{"compound": "monoclinic Cs2 Cu1 I6 Pu1", "space_group": "C2/m", "method": "r²SCAN+U", "magnetic moment per atom [Bohr magnetons per atom]": 0.00}
{"compound": "triclinic Mn2 Ni1 O6 Sn1", "space_group": "P1", "method": "r²SCAN+U", "magnetic moment per atom [Bohr magnetons per atom]": 0.60}